DFT results

Compound  Space group  Case  Theory  Remark  Result
Cd3S2Se  P2/m  -1.6% biaxial strain in the (001) plane  PBE+SOC  -  D(E) averaged from about 0.4 eV below to about 0.4 eV above E_F 0.085 states/eV per atom
Sn3Ag12Sb  Pmm2  -  PBEsol  -  D(E) averaged from about 0.4 eV below to about 0.4 eV above E_F 0.242 states/eV per atom
Al2Ta3Ti3C4  P-3m1  (11-20) in-plane biaxial strain of +0.8%  PBE  -  D(E) averaged from about 0.4 eV below to about 0.4 eV above E_F 0.296 states/eV per atom; strain energy 1.804 meV/atom; mean in-plane stress (negative in compression) 3.206 GPa
Ga2Rh5As  Pbam  (100)-plane biaxial strain: +1.5%, cell clamped out of plane  PBEsol  -  D(E) averaged from about 0.4 eV below to about 0.4 eV above E_F 0.556 states/eV per atom; mean in-plane stress (negative in compression) 7.044 GPa
As  Pm-3m  -  PBE+D3(BJ)  -  D(E) averaged from about 0.4 eV below to about 0.4 eV above E_F 0.417 states/eV per atom
ordered Hf0.5Zr0.5VW  Pmma  -  r2SCAN  -  D(E) averaged from about 0.4 eV below to about 0.4 eV above E_F 0.960 states/eV per atom
Zr3Si4C3Ge4  R3m  -  LDA  -  D(E) averaged from about 0.4 eV below to about 0.4 eV above E_F 0.453 states/eV per atom
NiCoPt2Si8  R3m  -  PBE  -  D(E) averaged from about 0.4 eV below to about 0.4 eV above E_F 0.225 states/eV per atom
Hf3As4  I-43d  -  LDA  -  D(E) averaged from about 0.4 eV below to about 0.4 eV above E_F 0.215 states/eV per atom
Cu5MgS3Se3  P3m1  -  r2SCAN  -  D(E) averaged from about 0.4 eV below to about 0.4 eV above E_F 0.688 states/eV per atom
ordered PtS0.5Se1.5  P-1  -  optB88-vdW  doubtful: it relaxed to a cell whose proportions differ from the given one's by over 8%  D(E) averaged from about 0.4 eV below to about 0.4 eV above E_F 0.168 states/eV per atom; energy relative to the Pm ordering -0.627 meV/atom
ordered ThPSe0.5S0.5  P21/m  external pressure of 1 GPa  r2SCAN  -  D(E) averaged from about 0.4 eV below to about 0.4 eV above E_F 0.225 states/eV per atom
Ti2NbHfO8  Cm  (001) in-plane biaxial strain of +1.5%  r2SCAN  doubtful  D(E) averaged from about 0.4 eV below to about 0.4 eV above E_F 0.348 states/eV per atom
VHfO4  Pmc21  +1% axial strain along [001] at fixed cross-section  LDA  -  D(E) averaged from about 0.4 eV below to about 0.4 eV above E_F 0.299 states/eV per atom; maximum local spin moment 0.808 Bohr magnetons
ordered PbMnP0.25As0.75  Pmm2  -  PW91  -  D(E) averaged from about 0.4 eV below to about 0.4 eV above E_F 0.677 states/eV per atom; maximum local spin moment 2.514 Bohr magnetons
TaV5CN5  P3m1  -  r2SCAN  -  D(E) averaged from about 0.4 eV below to about 0.4 eV above E_F 0.706 states/eV per atom